Simulation summary

Crystal	Space group	Case	Method	Remark	Ionisation energy [eV]	experimental value
G-type La2O7Si2 (10-2) surface	-	terminated by La over 2 O, from the bulk band edges	HSE	-	5.86	-
jeremejevite (Al6B5F3O15)	-	(10-10) slab, terminated by half a plane of F over 2 O, from the bulk band edges	HSE	-	9.78	-
Cs2O4W (100) surface	Pnma, No. 62	terminated by Cs over 3 O, W and CsO, from the bulk band edges	HSE	-	7.22	-
Cs2O6S2 (11-20) surface	P6_3mc, No. 186	terminated by O over CsSO, from the bulk band edges	HSE	-	7.73	-
monoclinic double perovskite InNbO6Sr2 (001) surface	-	terminated by 2 O over InNb, from the bulk band edges	HSE	-	6.94	-
MgO6Pb2Te (110) surface	Fm-3m, No. 225	terminated by 2 O over Pb2MgTeO2, from the bulk band edges	HSE	-	6.98	-
BaO4W (001) surface	P2_1/c, No. 14	terminated by O over 2 O, from the bulk band edges	HSE	-	6.69	-
Ag2F14ZnZr2 (100) surface	C2/m, No. 12	terminated by AgF3 over Zr, from the bulk band edges	HSE	-	9.39	-
MnSeO3	P21/c	(011) surface, ending in O over Mn and SeO2, from the bulk band edges	r2SCAN+U	-	5.72	-
erlichmanite (OsS2)	-	(110) slab, terminated by S over Os2S2, from the bulk band edges	HSE	-	5.84	-
Ba6ZrS8	Fm-3m	(100) surface, ending in S over Ba4S2, from the bulk band edges	HSE	-	4.86	-
Ba2MnS3	Pnma	(001) surface, ending in Ba over S, from the bulk band edges	r2SCAN+rVV10	-	3.87	-
Ge2MgO5 (001) surface	P-1, No. 2	terminated by half a plane of GeO2 over O, from the bulk band edges	HSE	-	8.39	-
Bi2Ge2O7 (010) surface	C2/m, No. 12	terminated by Bi over 2 O, from the bulk band edges	HSE	-	6.07	-
Li6Nb2O7 (001) surface	P-1, No. 2	terminated by Li over O, from the bulk band edges	r²SCAN	The ionisation energy lies outside the usual range, so it may be wrong	1.70	-
pavonite (AgBi3S5)	-	(11-1) slab, terminated by S over BiS, from the bulk band edges	r²SCAN	-	4.91	-
O2Si (100) surface	Fd-3m, No. 227	terminated by half a plane of O over Si, from the bulk band edges	HSE	-	8.31	O2Si (amorphous): ionisation energy = 9.4 eV
O4Sr2Zr (010) surface	Pbam, No. 55	terminated by SrO over O, from the bulk band edges	HSE	-	5.13	-
Ni9O10 (1-11) surface	P-1, No. 2	terminated by O over Ni, O, Ni, O and Ni, from the bulk band edges	r2SCAN+U	-	5.72	-
C2CoO6Sr (1-11) surface	P-1, No. 2	terminated by O over O and SrCoC2O2, from the bulk band edges	r2SCAN+U	-	5.77	-
TbAl3Cl12	P3112	(10-12) surface, ending in Cl over 2 Cl, from the bulk band edges	HSE	4f levels left out	9.03	-
CdSSeZn (10-14) surface	R3m, No. 160	terminated by Zn over Se, from the bulk band edges	HSE	-	6.42	-
Bi12SiO20	I23	(100) surface, ending in 2 O over Bi2O2, from the bulk band edges	HSE	-	6.42	-
SnSb2Te4	R-3m	(0001) surface, ending in Te over Sb, from the bulk band edges	r2SCAN+rVV10	-	4.62	-